Q: What does PBEsol at r2SCAN's lattice give for Ba on Hf's site next to N on O's site in monoclinic HfO2 in P21/c (charge -1, at a 3-fold site of O, C1 symmetry)?
A: The d(N–O) at the defect is 1.493 Å.